First-principles data

Compound	Case	Method	Remark	Result
zirconium-doped Pca2_1 HfO2 (25% of cation sites) with the dopants filling neighbouring cation planes perpendicular to the polar c axis successively	cell and ions relaxed to zero stress, Hf24Zr8O64 cell, single-domain state, 1 along the long axis, 3 along P measured from the fluorite phase	r2SCAN+rVV10	not checked against measurements	e33 -1.45 C m⁻²; e31 -1.58 C m⁻²; e32 -1.54 C m⁻²; e15 -0.23 C m⁻²; e24 0.67 C m⁻²
vacant O site in amorphous In–Zn oxide (In:Zn = 1:5)	E_F − E_CBM = 0, Δμ = 0 with respect to ½O2	DD-PBE0	a learned potential made the glass; not checked against measurements	standard deviation of the defect formation energy across sites (q = +2) 0.63 eV
palladium incorporated at one Al lattice site 2.8 Å beneath the RuAl(100) surface (Al-terminated)	-	r2SCAN+rVV10 on rescaled rev-vdW-DF2 geometries	the same calculation in rev-vdW-DF2 missed its lab check on pure metals	Pd_Al defect formation energy with chemical potentials from solid Pd and solid Al 2.27 eV; segregation energy E_seg with respect to the same type of site at a depth of 5.8 Å (negative if this site is favoured) -0.24 eV
reaction Rh(hfac)(CO)2(g) + 4 O3(g) + 1/2 H2(g) → Rh(s) + CF3CHO(g) + CF2O(g) + 2 CO2(g) + 2 CO(g) + 4 O2(g) + HF(g)	hfac: hexafluoroacetylacetonate	CCSD(T) with measured sublimation enthalpies	-	enthalpy change of the reaction at 298 K -14.20 eV
gas-phase reaction HfCl(NMe2)3 → Hf(NMe2)3 + Cl	-	ωB97M(2)//PBE0-D3(BJ)	not checked against measurements	reaction enthalpy for bond cleavage at 298 K 548.3 kJ mol⁻¹
gaseous HfH⁺	singlet, cation of: hafnium monohydride	ωB97X-D3(BJ)	-	Hf–H distance 1.771 Å
WOCl4 on 1 ML H-capped Si(111) (one H atop each top Si)	adsorbed without dissociation, 0.87/nm²	HSE06-D3//r2SCAN+rVV10	not checked against measurements; the gap nearly closes, so it's sensitive to the cell and method	binding energy to the surface (negative if bound) -0.69 eV
reaction 7/2 [Al(N(CH3)2)3]2(g) + 3 [CuCl]3(g) → Cu9Al4(s) + 3 AlCl3(g) + 21 CH3NCH2(g) + 21/2 H2(g)	-	r2SCAN+rVV10//rev-vdW-DF2	this method missed its lab check, putting depositions too far uphill	E_elec(products) − E_elec(reactants) 25.22 eV; free energy of reaction, ΔG_r, at 200 °C and a partial pressure of 1 bar for each gas 0.63 eV; free energy of reaction, ΔG_r, at 300 °C and a partial pressure of 1 bar for each gas -3.67 eV; free energy of reaction, ΔG_r, at 400 °C and a partial pressure of 1 bar for each gas -7.99 eV
(-111)-oriented monoclinic ZrO2 after surface hydroxylation (4.5 × 10¹⁴ OH/cm² in bridging sites)	surface O atom (bonded to H and Zr; accepting an H bond from N; 0.8 Å above the adsorbate-free surface's top heavy atom) beside intact adsorbed aniline, adsorption density 0.75 nm⁻²	r2SCAN+rVV10	a bond of the surface opens	length of the O–H bond 0.96 Å; length of the O–Zr bond 2.07 Å; H-bond distance as acceptor, measured to the H on the donor N 1.84 Å
gaseous Cu(acac)	name: (acetylacetonato)copper	ωB97X-D3(BJ)	-	Hirshfeld charge on Cu 0.41 e; net charge on the acac moiety from Hirshfeld population analysis -0.41 e
gas-phase reaction PdMe2(cod) → PdMe2 + cod	cod: 1,5-cyclooctadiene	a collision-limit estimate on ωB97M(2)//PBE0-D3(BJ)	not checked against measurements	log10 of the upper limit to the high-pressure-limit rate constant (s⁻¹) at 200 °C -0.6; log10 of the upper limit to the high-pressure-limit rate constant (s⁻¹) at 300 °C 2.9; log10 of the upper limit to the high-pressure-limit rate constant (s⁻¹) at 400 °C 5.3
polar orthorhombic (Pca21) ZrO2 with Mg on 3.12% of the cation sites and compensating vacancies on 1.56% of the O sites	(001) film at 0% biaxial strain, one quasi-random Zr31MgO63 cell, uniform polarization reversal with oxygen crossing the cation planes, through Pbcm	LDA	not checked against measurements	switching barrier E_b 128.8 meV per formula unit; ΔE between final and initial polarization states, E_final − E_initial, with dopants kept on their original sites 0.0 meV per formula unit; P_s = ΔP/2 along the c axis 65.5 μC/cm2